| formula | space group | case | method | result | expt. |
|---|---|---|---|---|---|
| Mo₈NbW | P1̄, no. 2 | on the lattice of Mo8CrW | HSE06 | density of electronic states g(E) within roughly 0.2 eV on either side of the Fermi level 0.401 states/eV per atom | - |
| karrooite (MgO₅Ti₂) | - | - | HSE06 | theoretical direct band gap 4.535 eV | band gap 3.6 eV (298 K) |